DFT results

A neutral missing yttrium atom (Va_{Y}) in zircon-type YVO4 (36-atom supercell, elemental reference states) was studied in r2SCAN, where its E_form equals 17.04 eV.